Computed values

* 4H-SiC (P63mc) with Pb on 2.78% of the C sites (1.3×10²¹ cm⁻³), periodic array of neutral dopants, site beside 4 Si (hexagonal), at the undoped r2SCAN lattice, site symmetry 3m, no spin-orbit coupling: HSE06 on r2SCAN geometries (remark: not checked against measurements; another form is close in energy, and other methods may prefer it) calculated ⟨E<sub>IB</sub>⟩ − E<sub>V</sub> of the lowest gap impurity band 0.63 eV, calculated bottom of the lowest dopant-induced band in the gap, with respect to the VBM 0.54 eV, calculated E<sub>top</sub> − E<sub>VBM</sub> of the lowest in-gap impurity band 0.85 eV, occupation of the lowest impurity band in the band gap 100 %, Pb-projected weight of the lowest gap impurity band 35 %, Pb neighbor projection of the lowest in-gap impurity band 24 %